Simulation summary

Within RPBE//rev-vdW-DF2, NH$_{2}$* on CsCl-structured RuSi(110), Ru/Si-terminated, precovered with 14.4 Si nm⁻² (0.97 nm² surface supercell) (remark: the same calculation in rev-vdW-DF2 missed its lab check on clean surfaces; the surface itself rearranges) is found to have a formation energy (against NH3(g) and H2(g)) of -0.30 eV and a change in adsorption energy from the clean surface (positive if weaker) of -0.48 eV. Aluminum substituting for zinc complexed with a vacant zinc site in InGaZnO$_{4}$ (IGZO) (space group P2/m) (cation-ordered cell, M = 1 μB at charge +2, M = 0 μB at charge +1) was studied in DD-r2SCAN + one-dimensional multiphonon theory with HSE06 coupling (remark: one charge is never the lowest (negative U); other routes probably dominate; such values missed their lab check badly, and real capture can be far faster), where its direct multiphonon capture cross-section at 300 K (electron capture at charge +2) equals 5.1e-16 cm². The etch step (*Si)2SiBr2 + Cl(g) → (*Si)SiBr2Cl + *Si• (Cl• breaking the Si-Si back bond; once the site has reacted with 1 Br2) on Si(100)-(2×1) passivated with one Br per dimer atom (two per dimer) (surface unit cell of 1.18 nm²) was studied in r2SCAN+rVV10 (remark: includes the strain of a crowded layer; one ligand starts as a bridge to another atom; other bonds change too; without the halogen atom's spin-orbit coupling), where its zero-point correction to the reaction energy (from the separated reactants to the product) equals 0.03 eV. Within r2SCAN, a regular O atom near the interface of amorphous SiO2 on rutile SnO2(101) (0.3 Å into the rutile SnO2 from interface 1, total charge +1, reaction: O-H → H on another O, sought towards the channel's middle) (remark: one path at one site in one model; the reactants have a lower arrangement; not checked against measurements) is found to have a forward barrier of 0.33 eV and a reaction energy (final less initial state) of -0.84 eV.